Calculated properties

Formula	Symmetry	Case	Theory	Remark	Surface energy γ [J m-2]
beta-BiI	C2/m	(40-1) surface	r2SCAN+rVV10	-	0.16
EuCoGe3	#107	(102) slab	r2SCAN meta-GGA	-	1.22
Y2CoRu3	R-3m	(01-15) surface	r2SCAN meta-GGA	-	1.95
Mn3Co4Al	#139	(211) slab	r2SCAN meta-GGA	-	2.40
argyrodite Li6O(PO4)Br	-	(551) slab	r2SCAN meta-GGA	-	0.70
Y2HfO5	#63	(023) slab	r2SCAN meta-GGA	-	1.14
La3Ni4Ga4	#217	(411) slab	r2SCAN meta-GGA	-	1.30
Nb4Fe3	#191	(10-13) slab	r2SCAN meta-GGA	-	2.63
La5AgS8	I-4	(112) surface	r2SCAN meta-GGA	-	0.67
LN-type zinc metastannate	-	(01-15) slab	r2SCAN meta-GGA	may be polar	1.65
Al5As3S3	#25	(132) slab	r2SCAN meta-GGA	-	0.77
ZnBe2Te3	#44	(100) slab	r2SCAN meta-GGA	-	0.39
FePt6Zn	#123	(001) slab	r2SCAN meta-GGA	-	1.91
Ca2PF	R-3m	(01-12) surface	r2SCAN meta-GGA	perhaps lowered by a distortion	0.35
Fe5Ga3Ge2	#123	(001) slab	r2SCAN meta-GGA	-	0.96
Ba2Ti6O13	C2/m	(110) surface	r2SCAN meta-GGA	-	0.99
Mo2Te3Se	#156	(01-13) slab	r2SCAN+rVV10	may be polar	0.86
BaZr2F10	#15	(11-2) slab	r2SCAN meta-GGA	-	0.31
NiAuSn	Pnma	(010) surface, no spin	r2SCAN meta-GGA	-	1.08
caesium bismuthide	#225	(311) slab	r2SCAN meta-GGA	perhaps lowered by a distortion	0.17
Ru5ZnSi4	P4/mmm	(110) surface	r2SCAN meta-GGA	-	2.01
MnAl5	C2/m	(100) surface	r2SCAN meta-GGA	-	0.96
Ca5Si3	#140	(001) slab	r2SCAN meta-GGA	-	0.92
Nb3Al2	#127	(210) slab	r2SCAN meta-GGA	-	2.47
RbInTe	Pnma	(112) surface	r2SCAN meta-GGA	-	0.19
Ta4NiGa	P4/nbm	(332) surface, no spin	r2SCAN meta-GGA	-	2.72
IrSb2	#14	(001) slab	r2SCAN meta-GGA	-	1.09
Zr3S	#86	(141) slab	r2SCAN meta-GGA	-	1.56
TiSi2-type RuAl2	-	(001) slab	r2SCAN meta-GGA	-	2.07
Os2Sn3	P-4c2	(111) surface	r2SCAN meta-GGA	may be polar	1.53
TiV5	#12	(110) slab	DFT (PBEsol)	-	2.67
MnFe7	#229	(310) slab	r2SCAN meta-GGA	-	2.26